First-principles data

Q: What does LDA give for cadmium metastannate (CdSnO$_{3}$) (No. 11) (remark: doubtful)?
A: The orientationally averaged electronic relative permittivity ε$_{r}$,∞ is 4.646 and the static refractive index n(0) averaged over directions is 2.155.

Task: estimate the r2SCAN+D3(BJ)-ATM result for NaPtPS2O2 (Ima2).
Answer: orientationally averaged electronic relative permittivity ε$_{r}$,∞ 3.542 and static refractive index n(0) averaged over directions 1.882